substitution of NH3 for H2O in aqueous [Pt(NH3)2(H2O)2]²⁺ to form [Pt(NH3)3(H2O)]²⁺ | r2SCAN-D4/SMD//B3LYP-D4 with 12 explicit outer waters (remark: the same calculation in ωB97M-V/SMD missed its lab check; the method's mean absolute error on like measurements is 1.9 log units) | log10 of the binding constant at 25 °C 9.6
Σ11 (332)[1-10] symmetric tilt grain boundary in CsCl-type IrAl | r2SCAN (remark: not checked against measurements) | grain boundary energy 1.364 J/m² | excess volume per area 0.60 Å
O at a subsurface interstitial site of Si-terminated C54-TiSi2(111), axes a < b < c, the most weakly bound atom of an adsorbed layer of 4.4 O atoms/nm² (3 per cell), with the others left on the surface, most stable site 2.15 to 4.3 Å deep | RPBE on rescaled rev-vdW-DF2 geometries (remark: the same calculation in rev-vdW-DF2 missed its lab check on pure metals; the clean surface is partly reconstructed) | energy relative to O on the surface 2.21 eV
dissociation of adsorbed AlH(N(CH3)2) into adsorbed AlH and adsorbed N(CH3)2 on Al/Sc-terminated Al3Sc(111) | RPBE//rev-vdW-DF2 | activation barrier from the adsorbed reactant 1.53 eV
bare amorphous InGaZnO4, surface Zn atom (bonded to 3 O; 1.9 Å below the surface's top heavy atom; one of 2 alike) | r2SCAN ΔSCF on r2SCAN+rVV10 geometries (remark: its lab check passed, but had no case like this; one small patch, and a learned potential made the glass; its calibration, in a metal, may not carry over) | core-level Zn 2p3/2 binding energy (from the vacuum level, calibrated to one measured line) 1028.13 eV
beta-Si3N4 [P63/m], Al on Si's site next to O on N's site, charge 0, on the N site with 3 Si at 1.73 Å, atom: N with 2 Si at 1.69 to 1.70 Å and 1 Al at 1.81 Å, 1.8 Å from the defect | HSE06 ΔSCF on r2SCAN geometries (remark: such values missed their lab check) | core-level N 1s binding-energy shift (relative to the same site in the perfect crystal) -0.77 eV | core-level N 1s binding-energy shift (relative to the mean over N's sites in the perfect crystal) -0.67 eV
the reaction CH2CH* → C2H2* + H* on Co(0001) | optB88-vdW//rev-vdW-DF2 (remark: not checked against measurements) | reaction energy (each species adsorbed separately) -0.68 eV
Si [Fd-3m, cubic], interstitial boron atom at the Frank partial dislocation bounding an extrinsic stacking fault, Burgers vector 1/3⟨111⟩, line along ⟨110⟩, fault plane (111), core structure: 5/7 ring, with every atom fourfold, one defect per 15.4 Å of line | HSE06 on r2SCAN geometries (remark: the same calculation in r2SCAN missed its lab check) | binding energy to the dislocation (positive if they attract, Fermi level 0.19 eV above the valence band) 1.91 eV | binding energy to the dislocation (positive if they attract, Fermi level 0.8 eV above the valence band) 2.64 eV
amorphous Al2O3 with 7.2×10¹⁴ OH/cm², reaction WF6 → WF5* + F* at a full inhibitor layer of bis(dimethylamino)dimethylsilane (bound by SiMe2(NMe2)2 + H* → SiC4H12N* + C2H7N; 1.8 per nm²), A = 1.11 nm², P = 10 Pa | transition-state theory on optB88-vdW//r2SCAN+rVV10 (remark: not checked against measurements; a product has no bond to the surface, and might desorb; a surface atom is drawn up, over an unknown barrier; from a constrained structure, not a true saddle; one patch of a glass that a learned potential made; other bonds change too; the slab has a lower form; the top may be a constrained point on the way into the layer; with estimated vibrations) | log10 of the reverse rate constant in s⁻¹ (400 °C) -2.2
Ge(100)-p(2×2) (clean, buckled dimers), surface Ge atom (bonded to 3 Ge, and to B of the adsorbate; 0.3 Å below the adsorbate-free surface's top heavy atom) beside reacted B2H6 (rearranged), surface coverage 0.78 nm⁻² | r2SCAN on r2SCAN+rVV10 geometries (remark: other products may be lower) | Bader charge of Ge (ground state) 0.11 e | Bader charge of Ge (with the core hole, counting its charge) -0.35 e
bare TiN(100) surface, bis(cyclopentadienyl)dimethylhafnium adsorbed, A = 1.16 nm², P = 10 Pa | transition-state theory on optB88-vdW//r2SCAN+rVV10 (remark: not checked against measurements) | log10 of the equilibrium fractional coverage by the intact molecule, ignoring reactions (250 °C) -5.5
Langmuir–Hinshelwood reaction of Ta(NH2)F5* with H* yielding Ta(NH2)F4* and HF* on N-terminated epsilon-TaN(10-11) | r2SCAN+rVV10//rev-vdW-DF2 (remark: the same calculation in rev-vdW-DF2 missed its lab check; a bond is so stretched that an adsorbate may be little more than its pieces; freeing the products takes more than this barrier; the barrier may be far too high, as the path may not begin at the reactant's lowest pose; the path may not begin at the reactant's pose; only an estimate, as no saddle converged; a reactant or product has no intact minimum) | activation barrier from the separately adsorbed reactants 1.73 eV
amorphous In-Ga-Zn oxide (In:Ga:Zn = 10:1:1), In atom (bonded to 6 O at 2.04 to 2.40 Å), defect-free, quenched sample 4 | r2SCAN (remark: such values missed their lab check, which had only other elements; a learned potential made the glass; the sign means little, as η is near 1) | quadrupole coupling C_Q of ¹¹⁵In -169 MHz | field-gradient asymmetry η 0.99
Al(CH3)2ClI(a) → Al(CH3)2Cl(a) + I(a) on the Al-terminated (110) face of Al3Ti | RPBE//rev-vdW-DF2 | activation barrier from the adsorbed reactant 0.59 eV
Ru [P6_3/mmc, hexagonal], exchange of a solute Si atom with a neighboring Ru vacancy, d = 2.64 Å, Δ(x, y, z) = (0.33, 0.67, 0.5) in fractional coordinates | PBEsol (remark: not checked against measurements) | energy barrier 0.65 eV
O vacancy with added H near the amorphous HfO2/amorphous InGa3Zn2O8 interface, in the amorphous InGa3Zn2O8, 0.7 Å away from interface 2 | TASK (remark: one site in one model; shallow levels aren't counted; the passivant doesn't stay bonded at the defect; a nearby site is lower; a lower state of another sort isn't counted; includes a wider rearrangement of the stack; its depth differs with its charge) | stable charge with the Fermi level at the VBM of amorphous InGa3Zn2O8 3 e | stable charge with the Fermi level at the CBM of amorphous InGa3Zn2O8 1 e
an O vacancy with added N near the interface of amorphous HfO2 on amorphous In3GaZn2O8, 2.9 Å into the amorphous In3GaZn2O8 from interface 1 | HISS (remark: one site in one model; includes a wider rearrangement of the stack; its depth differs with its charge; the same calculation in HSE06 missed its lab check) | transition level above valence band of amorphous In3GaZn2O8 (+4/+3) 1.46 eV
bare CoSi2(111), ending in a Si-Co-Si trilayer, reacted SiMeCl3 (split into CH3Cl2Si (on Co and Si) and Cl (on Co and Si)), coverage 0.91 per nm² | r2SCAN on r2SCAN+rVV10 geometries (remark: other products may be lower) | work function with the adsorbate 4.89 eV
aqueous conversion of [Cu(C2H3N3)(H2O)5]²⁺ (octahedral, doublet, ligand bound by 1 ring N, protonated at ring N) to [Cu(C2H3N3)(H2O)3]²⁺ (square planar, doublet, ligand bound by 1 ring N, protonated at ring N), balanced by liquid water; ligand, in any protonation state: 1,2,4-triazole | ωB97M-V/SMD//B3LYP-D4 with no outer waters (remark: not checked against measurements) | standard Gibbs energy change at 25 °C 23.6 kJ/mol
gas-phase dissociative electron attachment e⁻ + GaH3(NHMe2) → GaH2(NHMe2)⁻ (as loosely held pieces) + H | CCSD(T)//ωB97X-D3(BJ) (remark: not checked against measurements) | thermochemical threshold energy at 0 K 3.01 eV
HfZn22 [Fd-3m, cubic] | optB88-vdW//rev-vdW-DF2 (remark: not checked against measurements) | formation energy -0.04 eV per atom
AlCl3 adsorbate on the (010) face of fluorinated β-Ga2O3, 2.9 terminal F/nm² and 8.7 bridging F/nm², undissociated, 0.73 molecules/nm² | rev-vdW-DF2//r2SCAN+rVV10 (remark: not checked against measurements; counts from the monomer, though the vapour can be largely dimers; the surface is metastable, as it has a lower form) | adsorption energy (negative if bound) -2.16 eV
H2O adsorbed on Co/Si-terminated CoSi(100) | detailed balance with unit sticking on RPBE//rev-vdW-DF2 (remark: the same calculation in rev-vdW-DF2 missed its lab check on binding energies) | log10 of the desorption rate constant in s⁻¹ (200 °C) 13.0 | log10 of the desorption rate constant in s⁻¹ (300 °C) 13.4 | log10 of the desorption rate constant in s⁻¹ (400 °C) 13.6
monoclinic ZrO2(-111) ALD starting surface with 4.5 bridging hydroxyls (OH) per nm², reaction O-H* + O-Zr(C5H5)(NMe2)2* → (O)2Zr(C5H5)(NMe2)* + HNMe2 (later ligand exchange; following O-H* + ZrCp(NMe2)3 → O-Zr(C5H5)(NMe2)2* + HNMe2; the grafted Zr is bonded to two O of the surface), 1.33 nm² supercell | transition-state theory on ωB97M-V//r2SCAN+rVV10 (remark: r2SCAN+rVV10 missed its lab check on barriers; a higher saddle may lie on the way; may be largely strain) | log10 of the rate constant of crossing the barrier in s⁻¹ (100 °C) 1.9 | log10 of the rate constant of crossing the barrier in s⁻¹ (200 °C) 4.3 | log10 of the rate constant of crossing the barrier in s⁻¹ (300 °C) 5.8 | log10 of the rate constant of crossing the barrier in s⁻¹ (400 °C) 6.9
adsorbate-free Si0.5Ge0.5(100) with p(2×2) dimer buckling, reaction SiCl4 → SiCl3* + Cl*, A = 1.22 nm², P = 10 Pa | transition-state theory on HSE06-D3(BJ)//r2SCAN+rVV10 (remark: r2SCAN+rVV10 missed its lab check on sticking probabilities; a by-product's leaving isn't counted; a lower path may exist; one random arrangement of the alloy; the saddle covers only part of the step; with estimated vibrations) | log10 of the net rate per site in s⁻¹, ignoring competing reactions (150 °C) 2.2 | log10 of the net rate per site in s⁻¹, ignoring competing reactions (250 °C) 2.0 | log10 of the net rate per site in s⁻¹, ignoring competing reactions (350 °C) 1.9 | log10 of the net rate per site in s⁻¹, ignoring competing reactions (450 °C) 1.8
pair of neutral B and Mg atoms in vacuum, ΔE = E_pair − ΣE_atom, lowest electronic state identified | scalar-relativistic ωB97M-V (remark: not checked against measurements) | interaction energy (0.07 Å apart) 7905.9 eV | interaction energy (0.1 Å apart) 4724.9 eV | interaction energy (0.125 Å apart) 3322.8 eV | interaction energy (0.15 Å apart) 2446.1 eV | interaction energy (0.2 Å apart) 1468.6 eV | interaction energy (0.25 Å apart) 981.0 eV
indium zinc oxide (amorphous, 1 In per 2 Zn), Zn atom (bonded to 4 O; 3.93 Å from the defect) at an O vacancy holding two H (charge 0; as two H on metals; the missing O was bonded to 4 In; nearest metals In at 2.3 Å, In at 2.6 Å, In at 2.6 Å, In at 2.8 Å and Zn at 3.0 Å) | LAK on r2SCAN geometries (remark: such values missed their lab check; a learned potential made the glass) | quadrupole coupling C_Q of ⁶⁷Zn 22.7 MHz
AlCl2 adsorbed on the Mo(111) surface | optB88-vdW//rev-vdW-DF2 (remark: the same calculation in rev-vdW-DF2 missed its lab check) | formation energy (against Al(s), HCl(g) and H2(g)) -5.12 eV
the gas-phase dissociative ionization e⁻ + Hf(NMe2)3(OMe) → Hf(NMe2)2(OMe) + NMe2⁺ + 2 e⁻ | PBE0-D3(BJ)//ωB97X-D3(BJ) (remark: not checked against measurements; a ground state's spin is unsure; the ion is taken intact, though it has a lower isomer) | thermochemical threshold energy at 0 K 12.58 eV
gas-phase dissociative electron attachment e⁻ + AsH(tBu) → As(tBu)⁻ + H | r2SCAN-D4//ωB97X-D3(BJ) (remark: not checked against measurements) | thermochemical threshold energy at 0 K 2.01 eV
bimolecular gas-phase exchange NbBr5 + AlI3 → NbBr4I + AlBrI2 | collision-limit rate theory on CCSD(T)//ωB97X-D3(BJ) (remark: not checked against measurements; no saddle was found, and the real rate may be far lower) | log10 of an upper bound on the rate constant in cm³ molecule⁻¹ s⁻¹ (100 °C, high-pressure limit) -9.8 | log10 of an upper bound on the rate constant in cm³ molecule⁻¹ s⁻¹ (200 °C, high-pressure limit) -9.8 | log10 of an upper bound on the rate constant in cm³ molecule⁻¹ s⁻¹ (300 °C, high-pressure limit) -9.8 | log10 of an upper bound on the rate constant in cm³ molecule⁻¹ s⁻¹ (400 °C, high-pressure limit) -9.7
dissociation of [Fe(NH3)2(H2O)4]²⁺ into [Fe(NH3)2(OH)(H2O)2]⁺, H2O and H⁺ in water | r2SCAN-D4/SMD//B3LYP-D4 with no outer waters and a literature proton hydration energy (remark: the same calculation in ωB97M-V/SMD missed its lab check; the method's mean absolute error on like measurements is 4.0 log units) | pKa at 25 °C 7.8